First-principles data

According to SevenNet-0 (machine-learned potential), Hf2NbTiO8 (P-42m) (+1.5% biaxial strain in the (001) plane) has an energy relative to the unstrained cell of 5.631 meV/atom and a mean in-plane stress, positive in tension of 5.470 GPa. According to PET-OMAD-S (machine-learned potential), tetragonal Ti3Pt3Ge2Si (No. 119) ((001) biaxial strain, ε_∥ = +4.5%, ε_⊥ = 0) has an energy relative to the unstrained cell of 68.07 meV/atom and a mean in-plane stress, positive in tension of 12.93 GPa. At the RPBE+D3 level, trigonal SnSi2C3 (No. 156) ((0001) plane strained biaxially by -1%) shows an energy relative to the unstrained cell of 3.458 meV/atom and a mean in-plane stress, positive in tension of -4.221 GPa. At the PET-MAD-S 1.6 (machine-learned potential) level, orthorhombic Ni2CuSn (No. 40) ((001) plane strained biaxially by -1.2%) shows an energy relative to the unstrained cell of 2.957 meV/atom and a mean in-plane stress, positive in tension of -2.996 GPa.